Calculated properties

According to DFT-PBEsol, the band of the symmetric C-H stretch of CH3 bonded to Hf (one mode per cell) at the reacting site after the step O-H* + Hf(MeCp)2Me(OMe) → O-Hf(MeCp)Me(OMe)* + MeCpH on (101)-oriented alpha-cristobalite SiO₂ with 4.9 Q3 Si-OH surface sites per nm² (1.6 nm² surface cell) (remark: not checked against measurements; the product may have lower forms) has an infrared intensity per cell for polarization perpendicular to the surface of 0.0 km/mol.
At the r²SCAN+rVV10 level, the band of the bend of SiH bonded to three Si (6 modes per cell) at the reacting site before the step Si-H* + Hf(NEt2)4 → Si-Hf(NEt2)3* + HNEt2 on Si(100)-(2×1)-H phase with all dimers doubly occupied as H–Si–Si–H (1.2 nm² surface cell) (remark: not checked against measurements) shows an infrared intensity per cell for polarization perpendicular to the surface of 0.6 km/mol.